1. KIn(CO3)2 (R-3): HSE06 (remark: without LO-TO splitting) highest Γ-point phonon frequency 1455 1/cm
2. Li3NaO5W (No. 4): r2SCAN density 5.07 g/cm^3, E_coh 5.09 eV atom⁻¹
3. BO4Pa (No. 141): HSE06 calculated band gap 4.3 eV
4. Br5Ga2ISr (No. 19): r2SCAN+rVV10 magnetic moment per atom 0.0 μ_B/atom
5. BBe4N (No. 141): r2SCAN calculated band gap 0.8 eV
6. Ag2Cd5In4Se12 (No. 4): HSE06 calculated direct band gap 1.50 eV
7. ClNbO4 (No. 11): HSE06 calculated band gap 2.5 eV
8. CaTiO3 (R-3): HSE06, on the structure from PBEsol, of the electrons alone, at long wavelengths index of refraction calculated with HSE06 2.019, HSE06 birefringence 0.196 [expt.: CaTiO3 (perovskite, Pnma): refractive index 2.34 (mean index), size of the birefringence 0.017 (at 589 nm)]
9. HfSbTi2 (No. 63): r2SCAN magnetic moment per atom 0.0 μ_B/atom
10. Li2MgTl (No. 216): r2SCAN with the coupling to phonons electronic heat capacity coefficient γel (r2SCAN functional) 3.60 mJ/(mol K²)
11. RuTe2Zr6 (No. 189), wavelength: 633, thickness: 10: r2SCAN, for the best-conducting or the mean polarisation (remark: above a zero of ε1 at 3.06 eV that is too damped to count) lowest plasmon excitation energy (polarization-averaged or polarized along the best-conducting direction) 17.97 eV
12. Li2N2Ta (No. 164): r2SCAN magnetic moment per atom 0.0 μ_B/atom
13. AlF12LiMg2Na4 (No. 2): r2SCAN, of the electrons alone, at long wavelengths optical refractive index 1.378, refractive index anisotropy (Δn) 0.002
14. As2Co2Li (No. 139): r2SCAN, from the optical spectrum conduction-electron plasma energy 3.49 eV
15. LiMgRh8Y2 (No. 115): r2SCAN cell volume per atom 17 Å^3/atom
16. Ag2GeO3 (No. 19): r2SCAN ΔHf -1.0 eV atom⁻¹